At the PBEsol level, O atoms randomly occupying interstitial sites in intermetallic Ni2Al3 (space group P-3m1) (6.0 per 100 lattice sites, begun on the site that a DFT search chose) (remark: the interstitials may not be on their most stable site; many interstitials left their starting site; not fully relaxed) shows a density of states at the Fermi level of 0.26 states/(eV atom).
At the RPBE on rescaled r²SCAN geometries level, an unsupported 1.84-nm-thick nanosheet with (111) faces, made of cobalt silicide CoSi2 (space group Fm-3m) (18 atomic layers, both faces Si-terminated and cut 0.77 Å above the next Co layer, with 8.2 H atoms/nm² adsorbed in an ordered layer on the top face) shows a DOS at EF per conductor atom of 0.406 states/(eV atom).
According to RPBE on rescaled r²SCAN geometries, an unsupported 1.73-nm-thick nanosheet with (0001) faces, made of Os (space group P63/mmc) (8 atomic layers) has a density of states at the Fermi level of 0.831 states/(eV atom).
According to PBEsol, a random distribution of tantalum vacancies in tantalum nitride TaN (space group Fm-3m) (12.0 per 100 lattice sites, or 24% of the Ta sites) (remark: the perfect host distorts too) has a density of states at the Fermi level of 0.20 states/(eV atom).
At the RPBE on rescaled PBEsol geometries level, a free-standing wire, 0.46 nm across and running along [110], of Pt (space group Fm-3m) (3 atoms per repeat) (remark: functionals differ widely on its moments; its moments gain little, and may vanish with more k-points) shows a density of states at the Fermi level of 2.02 states/(eV atom).
According to RPBE on rescaled r²SCAN geometries, a free-standing wire, 0.62 nm across and running along [100], of tantalum arsenide TaAs (space group I41md) (6 atoms per repeat, as Ta3As3) has a density of states at the Fermi level of 0.783 states/(eV atom).
According to r2SCAN, a free-standing 1.16 nm diameter [110] nanowire of RhSi (space group P213) (54 atoms per repeat, as Rh27Si27) has a density of states at the Fermi level of 0.477 states/(eV atom).
At the LDA on PBEsol geometries level, randomly placed Pt atoms on Ni sites in NiSi (space group Pnma) (3.1 per 100 lattice sites, or 6% of the Ni sites) shows a density of states at the Fermi level of 0.27 states/(eV atom).